DFT results

When a fluorine–fluorine defect pair (FN–FN) in GaN (charge 0, atom: Ga with 1 F at 1.91 Å, 2 N at 1.95 Å and 1 Ga at 2.45 Å, 1.9 Å from the defect) is calculated with r²SCAN, the ground-state q_Bader(Ga) is 1.06 e and the Δq_Bader(Ga) relative to the pristine bulk is -0.55 e.

We ran r²SCAN on a gallium interstitial (Ga_i) in beta-Ga2O3 (charge +3, on the Ga site with 6 O at 1.94 to 2.08 Å, atom: Ga with 4 O at 1.78 to 1.99 Å, part of the defect) and found that its ground-state q_Bader(Ga) is 1.85 e.

When a surface Ga atom (bonded to 5 O; 4.1 Å below the adsorbate-free surface's top heavy atom) beside reacted GaMe3 (split into C2H6Ga (on O) and CH3 (on Ga)) on bare a-InGaZnO4 (0.86 nm⁻² coverage) is calculated with r2SCAN on r2SCAN+rVV10 geometries (remark: one small patch, and a learned potential made the glass; other products may be lower), the ground-state partial charge on Ga from Bader analysis is 1.91 e and the net Bader charge of the core-ionized gallium atom, core-hole charge included is 2.26 e.